First-principles data

Q: What does r2SCAN give for a freestanding 3.08 nm (111) film of cubic metallic rhodium (space group Fm-3m) (14 atomic layers thick, top surface covered by an ordered hydrogen overlayer at 8 atoms nm⁻²) (remark: this method missed its lab check on elements' work functions; magnetic here, unlike the bulk, perhaps spuriously)?
A: The WF (avg. of top and bottom faces) is 5.18 eV.

Task: estimate the rev-vdW-DF2//r2SCAN+rVV10 result for Ir(111), with a quarter layer of O in fcc hollows (2×2), after adsorbing 15.7 F per nm² (1.02 nm² cell) (remark: a rebuilt layer, which a real surface needn't reach; r2SCAN+rVV10 missed its lab check on level shifts).
Answer: vacuum level relative to the Fermi level 8.18 eV and ΔΦ relative to the unmodified surface 2.34 eV

Q: What does rev-vdW-DF2//r2SCAN+rVV10 give for a rearranged form of bare C54-TiSi2(001), after adsorbing 3.8 I per nm² (1.57 nm² cell) (remark: a rebuilt layer, which a real surface needn't reach; r2SCAN+rVV10's magnetism here may be an artefact)?
A: The vacuum level relative to the Fermi level is 5.07 eV and the ΔΦ relative to the unmodified surface is 0.48 eV.

Q: What does r2SCAN give for a free-standing 1.25 nm thick (110) film of OsSi (space group Pm-3m) (6 atomic layers) (remark: this method missed its lab check on elements' work functions)?
A: The workfunction ϕ is 5.06 eV.

Q: What does rev-vdW-DF2//r2SCAN+rVV10 give for initially bare CoSi2(111), ending in a Si-Co-Si trilayer, after adsorbing 8.2 I per nm² (1.10 nm² cell)?
A: The vacuum level relative to the Fermi level is 4.18 eV and the ΔΦ relative to the unmodified surface is -1.12 eV.

Task: estimate the rev-vdW-DF2 result for an adlayer of ZrCp on Al-terminated D023-ZrAl3(110) (supercell area of 2.45 nm²).
Answer: Φ at 3.7 adsorbates per nm² 3.81 eV, average net Bader charge on each adsorbate at 3.7 nm^-2 0.51 e, Φ at 4.1 adsorbates per nm² 2.99 eV and average net Bader charge on each adsorbate at 4.1 nm^-2 0.37 e